Computed values

formula, symmetry, system, method, result
BaFe2O4 (barium monoferrite), No. 36, -, PBEsol+DMFT at 600 K, share of the density of states projected onto magnetic ions at the poorer edge of that gap 40 %
RbSrI3, No. 63, -, AFQMC on cohesion (with the RPA's size correction), AFQMC atomization energy per atom 3.245 eV/atom; relative correlation contribution to the cohesive energy 27 %
ZnAl2GeN4, Pmn21, (210) surface, r2SCAN, surface energy per unit area 2.1 J m⁻²
As4S3 (tetraarsenic trisulfide), No. 62, (0 1 0) slab, r2SCAN+rVV10, ionisation energy 6.0 eV